Calculated properties

Formula; Space group; Theory; Result
Sc4Cr2Si3C3; C2/c; r²SCAN; "orbital-resolved DOS at E_F for Sc 3d (eV⁻¹ per Sc atom) 0.21; orbital-resolved DOS at E_F for Cr 3d (eV⁻¹ per Cr atom) 0.66; orbital-resolved DOS at E_F for Si 3p (eV⁻¹ per Si atom) 0.15; orbital-resolved DOS at E_F for C 2p (eV⁻¹ per C atom) 0.13"
BiTa3O9; P21/m; HSE; calculated energy gap 4.29 eV
C15H24CrN3; R3; r2SCAN+rVV10; "H–C nearest-neighbor distance 1.07 Å; d_NN(C–C) 1.23 Å; N–C nearest-neighbor distance 1.47 Å; Cr–C nearest-neighbor distance 2.02 Å"
CaZnGe; P-6m2; r²SCAN; "reflectivity at 450 nm 46 %; reflectivity at 550 nm 54 %; reflectivity at 633 nm 51 %; reflectivity at 650 nm 49 %"
Hf2Ti3Bi2; C2/m; r²SCAN; "absolute value of the nuclear quadrupole coupling constant of bismuth 239 MHz; highest Bi NQR frequency 39.2 MHz"
NH4HCO3; Pccn; r2SCAN+rVV10; "H–O nearest-neighbor distance 1.02 Å; H–N nearest-neighbor distance 1.03 Å; C–O nearest-neighbor distance 1.26 Å"
Sr2Cu3AuAs4; P-4m2; r²SCAN; "principal EFG component V_zz at the Sr site 0.53 ×10²¹ V/m²; electric field gradient asymmetry η at the strontium nucleus 0.31; absolute value of the nuclear quadrupole coupling constant of strontium 3.89 MHz; highest Sr NQR frequency 0.643 MHz"
La2CoZnIn; P4/mmm; r²SCAN; "CIELAB lightness 78; a* value 3; CIELAB yellow-blue coordinate b* 0.00; CIELAB chroma 3"
CaAgBi; Pnma; r2SCAN+rVV10; "average Bader charge of Ca 1.39 e; average Bader charge of Ag -0.28 e; average Bader charge of Bi -1.11 e"
Na3Br2Cl; Immm; r2SCAN+rVV10; conduction-band effective mass 0.35 m_e
Ta2Nb3W2; C2/m; r²SCAN; "principal EFG component V_zz at the Ta site 2.52 ×10²¹ V/m²; electric field gradient asymmetry η at the tantalum nucleus 0.74; absolute value of the nuclear quadrupole coupling constant of tantalum 193 MHz; highest Ta NQR frequency 39.0 MHz; principal EFG component V_zz at the W site -5.42 ×10²¹ V/m²; electric field gradient asymmetry η at the tungsten nucleus 0.38"
Au3InSb2; I4/mmm; HSE; bandgap calculated with spin–orbit coupling (SOC) 0.00 eV